Simulation summary

Formula  Symmetry  System  Method  Remark  Surface energy [J/m²]  observed
Li2SnF6  P-31m  (10-10) surface, 17.5 Å film  DFT-PBE  -  0.24  -
K  Im-3m  (110) surface, 14.8 Å film  DFT (r2SCAN)  doubtful: it includes the strain energy of another functional's geometry  0.11  K (bcc, Im-3m): mean surface energy = 0.149 J/m²
Pd2Ir2GeSi  P3m1, trigonal  (11-20) surface, 6.2 Å thick film  DFT (LDA)  doubtful: it includes the strain energy of another functional's geometry  2.11  -
silver thallium selenide AgTlSe  Pnma, orthorhombic  (010) surface, 4.7 Å thick film  DFT-PBE  -  0.15  -
TlSe-type TlInS2  I4/mcm  (100) surface, 15.5 Å film  r2SCAN+rVV10  -  0.35  -
Co  Fm-3m  (001) surface, 12.3 Å film  DFT-PBE  -  2.52  Co (Fm-3m): mean surface energy = 1.95 J/m² (solid at melting point)
RhCo  R-3m  (11-20) surface, 7.8 Å film  PBE+D2  doubtful: it includes the strain energy of another functional's geometry  3.08  -
B4 magnesia  -  (10-10) surface, 11.4 Å thick film  DFT (LDA)  doubtful: it includes the strain energy of another functional's geometry  1.47  MgO (Fm-3m): mean surface energy = 1 J/m² (298 K, in vacuum)